Calculations on BaTa2N4 (Cmcm) with HSE06 yield a computed Eg (direct) of 1.34 eV.

Calculations on AuScO2 (R-3m) with HSE06 yield a computed Eg (direct) of 2.95 eV, a ρ_calc of 8.23 g/cm^3 and an E_hull (compound itself excluded from the hull) of 18 meV/atom.

With r2SCAN+U, we obtain for Cs2CrO3 (C2/c) a computed Eg (direct) of 1.77 eV.

Calculations on Cs2Na2HfTe4 (C222) with HSE06 yield a computed Eg (direct) of 2.91 eV and a ρ_calc of 4.07 g/cm^3.

Calculations on monoclinic ordered BaHf₀.₅Ti₀.₅Se₃ (Cm) with HSE06 yield a computed Eg (direct) of 0.49 eV.

With HSE06, we obtain for monoclinic SnCs₃F₅ (Cm) a computed Eg (direct) of 5.22 eV.

Calculations on SrInCrO4 (Pnma) with HSE06 yield a computed Eg (direct) of 3.88 eV.

Calculations on trigonal Pa₂SrO₆ (P-3m1) with HSE06 yield a computed Eg (direct) of 5.17 eV and a ρ_calc of 8.59 g/cm^3.

Calculations on tetragonal ordered Hg₀.₅Zn₀.₅Te (P-4m2) with HSE06 yield a computed Eg (direct) of 0.90 eV.

With HSE06, we obtain for orthorhombic sodium hydrogen selenide (Ama2) a computed Eg (direct) of 3.32 eV.

Calculations on trigonal ordered Cs₀.₅Na₀.₅CaBi (P-3m1) with HSE06 yield a computed Eg (direct) of 1.23 eV.

With HSE06, we obtain for monoclinic La₂BaO₄ (Cc) a computed Eg (direct) of 5.25 eV.

With HSE06, we obtain for wolframite-type manganese molybdate a computed Eg (direct) of 2.94 eV and a ρ_calc of 5.19 g/cm^3. Experiment gives MnMoO4 (α, C2/m) a density of 4.05 g/cm³ (297 K, pycnometry).

With PBE, we obtain for tetragonal Al₂BeS₄ (I-42m) a computed Eg (direct) of 3.04 eV.

With r2SCAN+U, we obtain for triclinic FeNa₂O₃ (P1) a computed Eg (direct) of 1.26 eV.

With r2SCAN, we obtain for tetragonal CoNa₂H₅ (I4mm) a computed Eg (direct) of 1.34 eV.